{"compound": "ZnIn4P4S", "space_group": "R3m", "system": "In 3d core level, reference: indium, in space group 139", "method": "DFT (r2SCAN)", "electron binding energy with the valence band edge Ev taken as zero [eV]": 443.98, "core-level binding energy shift [eV]": 0.08, "initial-state component of the XPS chemical shift [eV]": -0.59, "core-level shift due to final-state effects [eV]": 0.67}
{"compound": "barium bismuth oxide (BaBi2O5)", "space_group": "Cmcm, orthorhombic", "system": "electrons as charge carriers", "method": "r²SCAN + SOC", "remark": "The undoped crystal's own electrons and holes change the coefficient by 10 μV/K or more up to 10²⁰ per cm³ at 300 K, up to 10²⁰ at 600 K and up to 10²¹ at 900 K, and the second set's often at heavier doping and lower temperature too. Those values hang on the overlap, and on giving electrons and holes the same relaxation time. r2SCAN can close a real gap. HSE06 gives these bands no gap", "Seebeck coefficient at 300 K and a carrier concentration of 1e+18 cm⁻³ [μV/K]": -11, "Seebeck coefficient at 300 K and a carrier concentration of 1e+19 cm⁻³ [μV/K]": -21, "Seebeck coefficient at 300 K and a carrier concentration of 1e+20 cm⁻³ [μV/K]": -70, "Seebeck coefficient at 300 K and a carrier concentration of 1e+21 cm⁻³ [μV/K]": -23}